DFT results

HSE06 hybrid DFT run on C5HBrClN3S [#14] finished: calculated band gap = 2.83 eV
r2SCAN meta-GGA run on Ca2Rh2Zn3Ga [#8] finished: electrons per atom (filled shells, Ga 4p) = 2.7, band centre from the Fermi level (filled shells, Ga 4p) = -2.84 eV
r²SCAN+rVV10 run on La3ZnN [#127] finished: colour CIELAB (L*) = 79, colour CIELAB (a*) = 1, colour CIELAB (b*) = 2, colour CIELAB (C*) = 3
r2SCAN meta-GGA run on PbCr5Se8 [C2/m] finished: magnetic moment = 1.09 μB per atom
r²SCAN+U+rVV10 run on C4H8O8V [#41] finished: magnetic moment = 0.05 μB per atom
r²SCAN+rVV10 run on Sr8ZnBi5 [I-4] finished: magnetisation = 0.023 T, spin polarisation at Fermi level = 100 %
r2SCAN meta-GGA run on CaGa2Al [#62] finished: plasma frequency = 3.43 eV, rms Fermi velocity = 6.04 ×10⁵ m/s, resistivity times mean free path = 27.5 ×10⁻¹⁶ Ω m², lowest plasma frequency = 1.90 eV, highest plasma frequency = 5.25 eV, resistivity times mean free path along best axis = 12.6 ×10⁻¹⁶ Ω m²
r2SCAN meta-GGA run on LaRh6SiAs3 [P-6m2] finished: absorption of a small sphere in water (400 to 700 nm) = 12 μm²/μm³, absorption of a small sphere in water (700 to 1350 nm) = 4.8 μm²/μm³
HSE06 hybrid DFT run on Cs3Y2NpS6 [C2/m] finished: calculated least direct gap = 1.86 eV
r2SCAN meta-GGA run on CrPd6Pt2 [#2] finished: volume = 14.9 Å³ per atom
HSE06 hybrid DFT run on NdCu6O8Cl [Fm-3m] (remark: 4f levels left out) finished: calculated gap of one spin = 2.38 eV
r²SCAN+U run on GaUBr5 [C2/c] finished: magnetisation = 0.086 T